Simulation summary

PBEsol ΔSCF on r2SCAN+rVV10 geometries run on aminated monoclinic HfO2(001) (bridging NH2: 3.8 nm⁻², bridging OH: 3.8 nm⁻²), F atom (bonded to Mo, and to Hf of the surface; one of 2 alike) of intact adsorbed MoF6, surface concentration Γ = 0.95 nm⁻² (remark: its lab check passed, but had no case like this; the surface is metastable, as it has a lower form; at best metastable, as a reacted form is lower) finished: E_B(F 1s) (adsorbate-free surface E_vac = 0, calibrated to one experimental line) = 689.26 eV
PBEsol ΔSCF on r2SCAN+rVV10 geometries run on fluorinated wurtzite ZnO(10-10) slab, 11.9 F per nm², surface F atom (bonded to Zn, and to Mo of the adsorbate; 0.1 Å below the adsorbate-free surface's top heavy atom) beside intact adsorbed MoO2Cl2, surface concentration Γ = 0.75 nm⁻² (remark: its lab check passed, but had no case like this; the surface is metastable, as it has a lower form; partly dissociated, with a bond stretched by over 18%; at best metastable, as a reacted form is lower; a bond of the surface opens) finished: E_B(F 1s) (adsorbate-free surface E_vac = 0, calibrated to one experimental line) = 691.26 eV
r2SCAN ΔSCF on r2SCAN+rVV10 geometries run on Ir(111), with a quarter layer of O in fcc hollows (2×2), F atom (bonded to Ti; one of 2 alike) of intact adsorbed TiF4, coverage 0.98 per nm² (remark: its lab check passed, but had no case like this; partly dissociated, with a bond stretched by over 18%; a bond of the surface opens) finished: F 1s binding energy (referenced to the Fermi level, calibrated to one measured line) = 683.03 eV
r2SCAN ΔSCF on r2SCAN+rVV10 geometries run on bare rutile TiO2(110), F atom (bonded to 3 Ti of the surface) of reacted MoF6 (split into F4MoO (with O from the slab, on O and Ti) and 2 × F (on Ti)), coverage 0.87 per nm² (remark: its lab check passed, but had no case like this; other products may be lower) finished: E_B(F 1s) (adsorbate-free surface E_vac = 0, calibrated to one experimental line) = 691.41 eV
PBEsol ΔSCF on r2SCAN+rVV10 geometries run on AlN(0001) surface with three F atoms per four surface Al atoms, surface F atom (bonded to Al; 0.1 Å below the adsorbate-free surface's top heavy atom; one of 3 alike) beside intact adsorbed HBr, surface concentration Γ = 1.00 nm⁻² (remark: its lab check passed, but had no case like this; the slab has an unscreened polarization field; the slab's own field lowers the top's lines by roughly 0.55 eV against the substrate's; at best metastable, as a reacted form is lower; a bond of the surface opens) finished: E_B(F 1s) (adsorbate-free surface E_vac = 0, calibrated to one experimental line) = 690.30 eV
RPBE ΔSCF on r2SCAN+rVV10 geometries run on distorted cubic TaN(100) without adsorbates, F atom (bonded to W) of intact adsorbed WF6, surface concentration Γ = 0.65 nm⁻² (remark: its lab check passed, but had no case like this; the thin slab distorts; the surface is metastable, as it has a lower form; a lower magnetic state wasn't used; the slab is probably too thin, so it may be 0.4 eV off; a bond of the surface opens) finished: F 1s binding energy (referenced to the Fermi level, calibrated to one measured line) = 683.54 eV
r2SCAN ΔSCF on r2SCAN+rVV10 geometries run on NH-terminated TiN(111) (1 ML of NH on the sites of the next N layer), F atom (bonded to Ti of the surface; one of 2 alike) of reacted ClF3 (split into ClF2 (on Ti) and F (on Ti)), surface concentration Γ = 1.08 nm⁻² (remark: its lab check passed, but had no case like this; an idealized termination; other products may be lower) finished: F 1s binding energy (referenced to the Fermi level, calibrated to one measured line) = 684.18 eV
r2SCAN ΔSCF on r2SCAN+rVV10 geometries run on Mo(110)-(2×1) with 0.5 ML of O in threefold hollow sites, F atom (bonded to C, and to Mo of the surface) of intact adsorbed CF2, surface concentration Γ = 0.89 nm⁻² (remark: its lab check passed, but had no case like this) finished: F 1s binding energy (referenced to the Fermi level, calibrated to one measured line) = 685.41 eV
PBEsol ΔSCF on r2SCAN+rVV10 geometries run on pristine (0001) facet of β-phase Si3N4, F atom (in CF2; bonded to C; one of 2 alike) of reacted CF4 (split into CF2 (on N) and 2 × F (on Si)), surface concentration Γ = 0.67 nm⁻² (remark: its lab check passed, but had no case like this; the surface is metastable, as it has a lower form; other products may be lower) finished: E_B(F 1s) (adsorbate-free surface E_vac = 0, calibrated to one experimental line) = 693.57 eV
r2SCAN ΔSCF on r2SCAN+rVV10 geometries run on hydroxylated hexagonal La2O3(0001), with 10.0 OH per nm², F atom (bonded to Mo, and to La of the surface; accepting 2 H bonds from O) of intact adsorbed MoF6, coverage 0.83 per nm² (remark: its lab check passed, but had no case like this; one of several forms of this termination; the surface is metastable, as it has a lower form; a bond of the surface opens; a little less sure, as it converged slowly) finished: E_B(F 1s) (adsorbate-free surface E_vac = 0, calibrated to one experimental line) = 688.31 eV
r2SCAN ΔSCF on r2SCAN+rVV10 geometries run on bare bixbyite In2O3(111), F atom (in F5W; bonded to W; F-W 1.83 Å; one of 2 alike) of reacted WF6 (split into F5W (on In and O) and F (on In)), coverage 0.56 per nm² (remark: its lab check passed, but had no case like this; other products may be lower; less sure, as electrons probably drifted into a level that the hole pulls down) finished: E_B(F 1s) (adsorbate-free surface E_vac = 0, calibrated to one experimental line) = 691.57 eV